According to r²SCAN, the (110) face of Zr2ZnIn (space group P4/mmm) (6.4 Å thin film) has a surface energy γ of 1.47 J m⁻².
At the vdW-DF2 level, Hf substituting for V in A15 V3Pt (space group Pm-3n) (16.7% Hf) shows an average DOS within approximately ±0.4 eV of the Fermi level of 1.319 states/eV per atom.
At the r²SCAN level, a neutral Ag-on-Zr antisite (14-fold site) in Zr4PtAg (space group P4/mmm) (24-atom cell) shows an average DOS within approximately ±0.4 eV of the Fermi level of 0.719 states/eV per atom.
At the PBEsol+DMFT level, a neutral iron antisite on the platinum site (FePt) (next to 8 Fe and 4 Pt) in Fe5Pt3 (space group Cmmm) (32 atoms per supercell) shows a long-time d-shell moment in the paramagnet (maximum over sites) of 2.527 μB and a maximum short-time (τ = 0) d-shell moment of 2.780 μB.